According to r²SCAN-D4/SMD//B3LYP-D4, the splitting of the Si–Si bond of the SiGe model cluster SiH₂(OH)-Si(SiH₃)₂GeH₃ in water with HF₂⁻ as the etching species (3 further explicit waters, etchant at 1 mol/L, associative path) (remark: this method missed its lab check; no saddle was found, so a constrained structure stands in for it) has a Gibbs free energy of the first transition state (Si-F bond formation) relative to the separated reactants at 25 °C of 52.2 kJ/mol and a Gibbs free energy of TS2 (Si–Si bond cleavage) relative to the separated reactants at 25 °C of 34.1 kJ/mol.
According to LC-ωPBE-D3(BJ)/SMD//B3LYP-D4, the aqueous cleavage of the Si-O bond of Si(OH)3-OH by acid hydrolysis with H3O⁺ (1 further explicit water, etchant at 1 mol/L, associative path) (remark: this method missed its lab check; in ωB97M-V/SMD it lies below a neighboring minimum, so is no barrier from that side; with so few waters the separated reactants lie too high, so the etchant seems too reactive) has a free energy of TS1 (Si–O formation with H transfer) relative to the isolated reactants at 25 °C of 59.2 kJ/mol and a Gibbs energy of the Si–O cleavage/H-transfer transition state TS2 at 25 °C relative to the reactants at infinite separation of 59.3 kJ/mol.
According to r²SCAN-D4/SMD//B3LYP-D4, the aqueous cleavage of the Si-O bond of SiH2(GeH3)-OH (a cluster model of SiGe) by acid hydrolysis with H3O⁺ (3 further explicit waters, etchant at 1 mol/L, associative path) (remark: this method missed its lab check; in ωB97M-V/SMD it lies below a neighboring minimum, so is no barrier from that side; probably too high, as the hydronium must stay beside the bond) has a free energy of TS1 (Si–O formation with H transfer) relative to the isolated reactants at 25 °C of 41.7 kJ/mol and a Gibbs energy of the Si–O cleavage/H-transfer transition state TS2 at 25 °C relative to the reactants at infinite separation of 44.0 kJ/mol.
According to PBE0-D3(BJ)/SMD//B3LYP-D4, the aqueous cleavage of the Si-O bond of SiF3-OSi(OH)3 (a cluster model of SiO2) by F⁻ (2 further explicit waters, etchant at 1 mol/L, associative path) (remark: this method missed its lab check; no saddle was found, so a constrained structure stands in for it) has a Gibbs free energy of the first transition state (Si-F bond formation) relative to the separated reactants at 25 °C of 1.7 kJ/mol.
According to ωB97M-V/C-PCM//B3LYP-D4, aqueous cleavage of the Ge-O bond in Ge(GeH₃)₃-OGeH₃ (cluster model of germanium's native oxide) by HCl (3 further explicit waters, etchant at 1 mol/L, its parts already together, associative path) (remark: this method missed its lab check; no saddle was found, so a constrained structure stands in for it) has a Gibbs free energy of the first transition state (Ge-Cl bond formation) relative to the separated reactants at 25 °C of 31.3 kJ/mol and a free energy of the second transition state (Ge–O bond breaking) relative to the isolated reactants at 25 °C of -12.6 kJ/mol.
According to r²SCAN-D4/SMD//B3LYP-D4, H₃O⁺-promoted hydrolysis of the Ge–O bond of the SiGe oxide model cluster Ge(OH)₃-OSiH₃ in water (1 further explicit water, etchant at 1 mol/L, associative path) (remark: this method missed its lab check; in ωB97M-V/SMD it lies below a neighboring minimum, so is no barrier from that side; with so few waters the separated reactants lie too high, so the etchant seems too reactive) has a free energy of TS1 (Ge–O formation with H transfer) relative to the isolated reactants at 25 °C of 49.6 kJ/mol and a relative free energy of the second transition structure (H transfer) at 25 °C, with the sum of the isolated reactants set to zero of 44.8 kJ/mol.
At the ωB97M-V/SMD//B3LYP-D4 level, the reaction of the HF₂⁻ anion with Al(OH)₂(H₂O)–NHAl(OH)₂(H₂O) (model compound for AlN) that cleaves the Al–N linkage in water (3 further explicit waters, etchant at 1 mol/L, a path on which the metal first binds the new group) (remark: this method missed its lab check; includes the metal's uptake of water; the metal may hold too few waters; forms with a further bridge, which can be much lower, were left out) shows a Gibbs free energy of the first transition state (Al-F bond formation) relative to the separated reactants at 25 °C of 14.3 kJ/mol, a Gibbs free energy of the first intermediate (bond intact, new non-water ligand on the metal) relative to the separated reactants at 25 °C of -41.2 kJ/mol and a Gibbs free energy of TS2 (Al–F bond formation) relative to the separated reactants at 25 °C of -21.9 kJ/mol.